Simulation summary

Q: What does rev-vdW-DF2 give for the barrier-top configuration for O diffusion into stepped Ru(10$\bar{1}$5) (the most weakly bound atom of an adsorbed layer of 4.9 O atoms/nm² (5 per cell), with the others left on the surface, between its most stable site on the surface and that up to 2.15 Å deep)?
A: The vibrational frequency of O in the fixed host (lower of two modes across the path) is 486 cm⁻¹ and the vibrational frequency of O in the fixed host (higher of two modes across the path) is 614 cm⁻¹.

Q: What does rev-vdW-DF2 give for subsurface interstitial O under the N-terminated ε-TaN(10-11) surface (1.2 O atoms/nm², most stable site 2.15 to 4.3 Å deep)?
A: The vibrational frequency of O in the fixed host (lowest of three modes) is 633 cm⁻¹, the vibrational frequency of O in the fixed host (middle of three modes) is 672 cm⁻¹ and the vibrational frequency of O in the fixed host (highest of three modes) is 685 cm⁻¹.